{"compound": "B2 IrAl", "system": "biaxial ε∥ = +1.5%, (110) plane", "method": "HSE06", "DOS near EF (about ±0.2 eV) [states/eV per atom]": 0.156, "energy relative to the unstrained structure [meV/atom]": 8.845, "⟨σ∥⟩ (tension positive) [GPa]": 6.813}